Calculated properties

At the ωB97M-V/SMD//B3LYP-D4 level, the reaction of NH2OH, via its O atom, with the In2O3 cluster model In(OH)2(H2O)-OIn(OH)2(H2O) that breaks the In–O bond in aqueous solution (3 extra explicit H2O, [etchant] = 1 M, incoming ligand coordinates to the metal first) (remark: this method missed its lab check; in ωB97M-V/SMD it lies below a neighboring minimum, so is no barrier from that side; includes the metal's uptake of water; the metal may hold too few waters; forms with a further bridge, which can be much lower, were left out) shows a TS2 free energy referenced to the free reactants (H-transfer step, T = 25 °C) of -39.2 kJ/mol.
According to r²SCAN on HSE06 geometries, B substituting for C neighboring N substituting for C (BC–NC) in 4H-SiC (4H polytype, charge +1, spin 1/2, on the hexagonal site of C and the quasi-cubic site of C, about C1 symmetry, nucleus: N with 4 Si at 1.89 to 1.91 Å, part of the defect, 3.09 Å from the atom with the most spin) (remark: in a test radical the isotropic part was over 25% off the all-electron value) has a ¹⁴N Fermi contact hyperfine constant of 0.03 MHz and an axial part b of the ¹⁴N hyperfine interaction (A∥ = a_iso + 2b) of 0.34 MHz.
According to rev-vdW-DF2, the reaction Al(N(CH3)2)3* + TaF5* → Al(N(CH3)2)3F* + TaF4* on Al-terminated Al3Ta(110) (remark: this method puts whole depositions too far uphill) has a reaction energy with each species adsorbed separately of -0.02 eV.
At the r²SCAN level, an O atom (bonded to 3 In and 1 Zn; 3.94 Å from the defect) at interstitial H (charge -1; as H on metal; nearest metals Ga at 1.6 Å, Zn at 2.3 Å, Zn at 2.5 Å, In at 3.1 Å and Ga at 3.1 Å) in amorphous InGaZnO4 quenched at 270 K/ps (remark: such values missed their lab check; a learned potential made the glass; usually not the lowest form at this charge) shows a ¹⁷O quadrupole coupling C_Q (eQV_zz/h) of -2.20 MHz and an electric-field-gradient (EFG) asymmetry η of 0.75.
At the r²SCAN level, substitutional C neighboring O in an interstitial position (C(Si)–O(i)) in Si (charge 0, Cs symmetry, local vibrational mode: the 2nd highest of 5) shows a ¹²C→¹³C isotope shift of the harmonic frequency for the defect's C atom of -18.1 cm⁻¹ and a harmonic frequency shift on substituting ³⁰Si for ²⁸Si at a neighboring site 1.61 Å from the defect O atom of -3.2 cm⁻¹.
At the r²SCAN+rVV10 level, the reaction I(g) → I(surface) on I-adsorbed NiAl(110) (θ = 13.0 I/nm², initially adsorbate-free surface) (lateral cell area of 0.92 nm²) (remark: this method missed its lab check; a rebuilt layer, which a real surface needn't reach) shows a mean reaction energy between zero coverage and this coverage of -1.98 eV.
At the r²SCAN on HSE06 geometries level, Cu substituting for In (CuIn) in bixbyite In2O3 (charge -1, spin 1/2, on the In site with 6 O at a mean 2.19 Å, about C2 symmetry, nucleus: Cu with 4 O at 1.99 to 2.17 Å, part of the defect and with the most spin) (remark: not checked against measurements) shows a nuclear quadrupole coupling constant e²qQ/h of ⁶³Cu of 91.5 MHz.
At the rev-vdW-DF2 level, Zr_Mo+V_Se defect complex in free-standing 2H-MoSe2 single layer (remark: not checked against measurements) shows a formation energy when neutral (from hcp Zr, bcc Mo and solid Se) of 1.92 eV.
At the HSE06 on r²SCAN+rVV10 geometries level, Hf0.5Zr0.5O2 (polar orthorhombic, Pca2_1) with Sc on 6.25% of cation sites and O-site vacancies of which 1.56% of O sites are compensating and 1.56% uncompensated (zero stress, one Hf15Zr15Sc2O62 SQS supercell, best unconstrained minimum-energy path found for switching 32 f.u.) shows a theoretical VBM–CBM gap (at the transition state) of 2.2 eV.
According to DD-RSH-CAM, Na on Ti's site in cubic SrTiO3 (space group Pm-3m) has a (+/0) donor level above the valence band of 0.23 eV, a (+/0) donor level below the conduction band of 4.04 eV, a (0/3−) transition level above the valence band of 1.21 eV and a (0/3−) transition level below the conduction band of 3.05 eV.
At the HSE06 on r²SCAN geometries level, P substituting for N at an a-type threading edge dislocation (TED) in GaN (space group No. 186) (Burgers vector 1/3⟨11-20⟩, line along [0001], glide plane (1-100), core structure: 5/7 ring, one defect per 10.4 Å of line) (remark: the same calculation in r2SCAN missed its lab check in Si) shows a defect–dislocation interaction energy, attraction counted as positive, Fermi energy 1.6 eV above the valence band edge of 2.96 eV and a defect–dislocation interaction energy, attraction counted as positive, Fermi energy 2.8 eV above the valence band edge of 2.77 eV.
At the r²SCAN with HSE06 band edges level, H substituting for O (HO) in α-quartz SiO2 (space group No. 154) (remark: this method missed its lab check) shows a q_max (stable charge states) of 1 e and a lowest stable net charge of -1 e.